First-principles data

| compound | symmetry | method | result |
|---|---|---|---|
| SrAu10Sn | Pmmm | r2SCAN meta-GGA | average volume of strontium atoms by Bader partitioning 18.9 Å³; average volume of gold atoms by Bader partitioning 20.8 Å³; average volume of tin atoms by Bader partitioning 25.0 Å³ |
| Al9LaCa2 | #166 | r2SCAN meta-GGA | V_zz at the Ca nucleus -0.15 ×10²¹ V/m²; asymmetry parameter η of the Ca EFG tensor 0.00; absolute value of eQV_zz/h at the calcium nucleus 0.146 MHz; highest Ca NQR frequency 0.031 MHz; V_zz at the La nucleus 3.02 ×10²¹ V/m²; asymmetry parameter η of the La EFG tensor 0.00 |
| Y3Ta2N6 | I4/mmm | r2SCAN meta-GGA | width of the energy range where the principal components of Re ε differ in sign 0.97 eV; mean imaginary dielectric constant ε₂ due to interband transitions at wavelengths of 800 to 2500 nm 2.4 |
| Ba2IrN | I-42d | r2SCAN+rVV10 | computed band gap including spin-orbit coupling 0.00 eV |